Computed values

crystal	system	method	remark	result
amorphous phase of In-Ga-Zn-O with 2:3:1 cation stoichiometry	H atom (neighbours In at 1.94 Å (which has 5 O), In at 2.08 Å (4 O); nearest O at 2.59 and 2.65 Å) at an O vacancy holding one H (charge 0; as H on metal; the missing O was bonded to 3 In; nearest metals In at 2.0 Å, In at 2.1 Å, Ga at 2.4 Å, In at 2.6 Å and Ga at 3.1 Å)	LAK on r2SCAN geometries	not checked against measurements; a learned potential made the glass; it may ionize in a larger cell; this form is never the stable one in HSE06	isotropic hyperfine constant A_iso of ¹H 42.3 MHz; ¹H hyperfine interaction along the principal axis of weakest coupling 36.4 MHz; ¹H A-tensor principal value (middle by absolute value) 37.5 MHz; A_max(¹H) (hyperfine principal value of largest magnitude) 53.1 MHz
low-density non-crystalline InGaZnO4 (mass density 5.53 g/cm³)	H that isn't a hydroxyl's at an O vacancy holding one H (charge 0; with one electron trapped on metals)	r²SCAN	not checked against measurements; a learned potential made the glass; such forms are almost never the stable ones; most sites may ionize in a larger cell; some sites aren't minima in HSE06	A_iso, ¹H (mean, 6 sites bonded to 1 In and 1 Zn) 105 MHz; isotropic ¹H hfcc, average of the 3 sites where it's bound to 2 Zn 131 MHz
amorphous phase of In-Ga-Zn-O with 2:1:3 cation stoichiometry	H atom (neighbours In at 1.90 Å (which has 5 O), In at 2.06 Å (5 O); nearest O at 2.60 and 2.72 Å) at an O vacancy holding one H (charge 0; as H on metal; the missing O was bonded to 1 In and 2 Zn; nearest metals Zn at 1.9 Å, In at 2.2 Å, Zn at 2.2 Å, In at 2.8 Å and Zn at 3.1 Å)	HSE06 on r2SCAN geometries	not checked against measurements; a learned potential made the glass; it may ionize in a larger cell; this form is never the stable one in HSE06	isotropic hyperfine constant A_iso of ¹H 76.1 MHz; ¹H hyperfine interaction along the principal axis of weakest coupling 72.0 MHz; ¹H A-tensor principal value (middle by absolute value) 72.4 MHz; A_max(¹H) (hyperfine principal value of largest magnitude) 84.0 MHz
amorphous oxide of In and Ga in the atomic ratio 1:2	H atom (neighbours Ga at 1.58 Å (which has 3 O), Ga at 2.13 Å (3 O); nearest O at 2.58 and 2.76 Å) at an O vacancy holding one H (charge 0; as H on metal; the missing O was bonded to 1 In and 2 Ga; nearest metals Ga at 1.8 Å, Ga at 1.9 Å, In at 2.5 Å, In at 3.3 Å and Ga at 3.4 Å)	HSE06 on r2SCAN geometries	not checked against measurements; a learned potential made the glass; this form is never the stable one in HSE06	isotropic hyperfine constant A_iso of ¹H 54.7 MHz; ¹H hyperfine interaction along the principal axis of weakest coupling 45.1 MHz; ¹H A-tensor principal value (middle by absolute value) 45.7 MHz; A_max(¹H) (hyperfine principal value of largest magnitude) 73.5 MHz
amorphous phase of In-Ga-Zn-O with 1:3:6 cation stoichiometry	H that isn't a hydroxyl's at an O vacancy holding one H (charge 0; with one electron trapped on metals)	HSE06 on r2SCAN geometries	not checked against measurements; a learned potential made the glass; such forms are almost never the stable ones; some sites may ionize in a larger cell	A_iso, ¹H (mean, 5 sites bonded to 1 In and 1 Zn) 63 MHz; isotropic ¹H hfcc, average of the 7 sites where it's bound to 2 Zn 58 MHz